Calculated properties

We ran MACE-MPA-0 (machine-learned potential) on Ta$_{5}$Pt (space group Cmmm) and found that its average volume per atom is 18 A^3/atom.